Computed values

[HSEsol] HgSO₄ [#31], (100) surface plane, film 9.8 angstroms in thickness: IP = 8.73 eV
[vdW-DF-cx] HgZnSeTe [#156], (11-20) surface plane, film 4.3 angstroms in thickness: IP = 5.71 eV
[DFT (PBEsol)] In₂AlNP₂ [#156], (11-20) surface plane, film 5.8 angstroms in thickness: IP = 5.16 eV
[DFT (PBE)] GdEuO2 [R3m], (11-20) surface, 7.7 Å film: IP = 2.56 eV
[DFT-LDA] YScInN₃ [#107], (110) surface plane, film 9.3 angstroms in thickness: IP = 4.07 eV
[PBE+rVV10L] ordered In₀.₅Al₀.₅N [#122], (110) surface plane, film 10.0 angstroms in thickness: IP = 5.36 eV
[DFT (PBEsol)] ordered Mg₀.₅Zn₀.₅O [#166], (10-10) surface plane, film 4.3 angstroms in thickness: IP = 4.11 eV
[LAK] LiGaO₂ [#33], (100) surface plane, film 13.5 angstroms in thickness: IP = 6.01 eV
[DFT-LDA] ordered In₀.₅Ga₀.₅Se [#160], isolated sheet, 3-layer slab (remark: doubtful): IP = 5.79 eV
[DFT (PBEsol)] CaC2-II [C2/c], (010) surface, 8.2 Å film: IP = 5.30 eV
[PW91] Ga₂BiSbTe₆, isolated sheet: IP = 5.19 eV
[DFT (PBEsol)] CdAs, (010)-cut slab, thickness t ≈ 8 Å: IP = 4.63 eV